First-principles data

Formula	Symmetry	System	Method	Result
Ca2Ag3Ga	R-3m	-	DFT-LDA	N(E) within ~0.2 eV of E_F 0.539 states/eV per atom
KRb2Ag3O6	C2/m	C2/m order with 33% unlike pairs	HSE	ΔE vs. P2/m order 0.750 meV/atom